Calculated properties

r²SCAN+U shifted to the HSE06 gap run on doubly ordered perovskite NaHoNiWO6 finished: static index of refraction (electronic only) = 2.11, electronic dielectric constant = 4.45, refractive index at 589 nm = 2.17, Δn (long-wavelength limit) = 0.051, Δn at 589 nm = 0.061, reciprocal dispersive power = 25
r2SCAN run on LaMn10Si2 (space group C2, monoclinic) finished: partial DOS of La 5d states at EF per eV and La atom = 0.62, partial DOS of La 4f states at EF per eV and La atom = 0.099, partial DOS of Mn 3d states at EF per eV and Mn atom = 0.67, partial DOS of Si 3p states at EF per eV and Si atom = 0.23
r2SCAN run on La2Cu2Zn3 (space group C2/m, monoclinic) finished: interband ε2 at 3 eV = 8.0, interband ε2 at 5 eV = 6.5
HSE06 run on TlAuTc2O8 (space group C2/m, monoclinic) finished: calculated min. direct gap = 1.63 eV, calculated band gap in the presence of spin-orbit coupling = 1.46 eV, calculated smallest direct gap including spin–orbit coupling (SOC) = 1.49 eV
r2SCAN run on RhPd2 (space group Immm, orthorhombic) finished: intraband plasma frequency = 6.30 eV, √⟨v_F²⟩ = 5.74 ×10⁵ m/s, ρλ = 8.66 ×10⁻¹⁶ Ω m², lowest plasma frequency ωp = 6.06 eV, maximum plasma frequency = 6.73 eV, ρ × λ (best axis) = 7.17 ×10⁻¹⁶ Ω m²
r²SCAN+U run on V2O3F (space group Imma, orthorhombic) finished: C11 = 380 GPa, C12 = 129 GPa, C13 = 139 GPa, C22 = 466 GPa, C23 = 70.5 GPa, C33 = 129 GPa
r²SCAN+rVV10 run on C12H12FN5O3 (space group P-1, triclinic) finished: electron DOS effective mass = 9.1 mₑ, conduction band effective density of states Nc at 300 K = 6.9e+20 cm⁻³, ΔE to next CB = 0.00 eV, effective mass of a hole (m*h) = 8.1 mₑ, hole density-of-states effective mass = 6.3 mₑ, effective density of states in the valence band at 300 K = 3.9e+20 cm⁻³
r²SCAN+rVV10 run on C6H15NO2 (space group P-1, triclinic) finished: B/G ratio = 2.61, longitudinal wave velocity = 3.96 km/s, vt = 2.00 km/s, vm = 2.24 km/s, Debye temperature (ΘD) = 333 K, minimum lattice thermal conductivity κ_min = 1.1 W/(m K)
r²SCAN+rVV10 run on YBi3Te6 (space group P2_1/m, monoclinic) finished: mean Y Bader volume = 17.0 Å3, mean Bi Bader volume = 27.5 Å3, mean Te Bader volume = 40.9 Å3
r2SCAN run on CaTe2O5 (space group P2_1/c, monoclinic) finished: bulk modulus B = 32 GPa
r2SCAN run on Ba2Ag4Zn3Ga (space group P-4m2, tetragonal) finished: interband ε2 at 0.5 eV = 93, interband ε2 at 0.75 eV = 55, interband ε2 at 1 eV = 40, interband ε2 at 1.25 eV = 32, interband ε2 at 1.5 eV = 28, interband ε2 at 2 eV = 18
r2SCAN run on Ni5In3Ge2 (space group Cmcm) finished: nearest-neighbour Ni–Ge distance = 2.43 Å, nearest-neighbour Ni–In distance = 2.60 Å
r2SCAN run on CaPdF6 (space group R-3, rhombohedral) finished: energy separation between the two highest valence bands = 0.00 eV
r²SCAN shifted to the HSE06 gap run on CaLa2O4 (space group Pnma, orthorhombic) finished: photon energy hν at the 1 per micron onset of direct absorption = 5.06 eV, calculated blueshift of the absorption onset from the bandgap = 0.54 eV, photon energy hν at the 10 per micron onset of direct absorption = 5.50 eV, direct absorption coefficient at 589 nm = 0.00 per μm, ideal solar cell efficiency η (thickness L = 0.5 μm, direct absorption) = 0.0 %
r2SCAN run on BaBe13 (space group Fm-3c, cubic) finished: interband ε2 at 0.5 eV = 51, interband ε2 at 0.75 eV = 36, interband ε2 at 1 eV = 27, interband ε2 at 1.25 eV = 40, interband ε2 at 1.5 eV = 24, interband ε2 at 2 eV = 17
r2SCAN run on Ir2Cd3H12 (space group P1, triclinic) finished: convex hull distance ΔE_hull = 0.0 meV/atom, E_coh per atom = 2.77 eV atom⁻¹, theoretical density = 7.08 g cm⁻³, heat of formation with spin-orbit effects included = -0.096 eV atom⁻¹